Computed values

Pb4GeS2Se3 (R-3m), on the lattice of Pb4SnS2Se3
functional: PBEsol
remark: doubtful: the gap is so narrow that the bands may be inverted
harmonic average of the effective mass of holes over crystal directions: 0.097 m_e